PET-OMat-S (machine-learned potential) gives AgIrTi$_{4}$ in P4/mmm an average volume per atom of 16.5 Å^3/atom.